Calculations on CoAl6 (R-3m) (no spin) with r2SCAN (remark: doubtful: it includes the strain energy of another functional's geometry) yield an energy relative to the ferromagnetic start of 90.51 meV per Co atom.